Calculated properties

| Crystal | Symmetry | System | Theory | Formation energy E_f [eV] |
|---|---|---|---|---|
| TaNbN | #157 | neutral Vac_N center (site 1 of 2), 27-atom supercell, referenced to the pure elements | PET-MAD-S 1.6 (machine-learned potential) | 3.46 |
| calcite CaCO3 | - | neutral Vac_O center, 40-atom supercell, referenced to the pure elements | DFT (PBEsol) | 4.99 |
| Ba2CuO2Te | #123 | neutral Vac_Te center, 24-atom supercell, referenced to the pure elements | DFT (PBE) | 1.31 |
| TaMoS3Se | #156 | neutral Se_S center (site 2 of 3), 24-atom supercell, referenced to the pure elements | PBE+D3(BJ) | 0.64 |